Computed values

According to r²SCAN, a Ga atom (with a share of the trapped electrons; neighbours O at 1.88, 1.88 and 1.89 Å; nearest metal In at 2.61 Å; 3.06 Å from the defect) at interstitial H (charge -1; as a hydroxyl; nearest metals Ga at 2.3 Å, In at 2.5 Å, In at 2.5 Å, In at 2.8 Å and Ga at 3.1 Å) in amorphous In-Ga oxide (In:Ga = 1:2) (remark: a learned potential made the glass; metals trap two of the electrons, and in HSE06 such forms are almost never as stable as charge +1; includes a lasting rearrangement of the glass) has a s-electron gain inside the atomic sphere vs. the same atom with no defect of 0.05.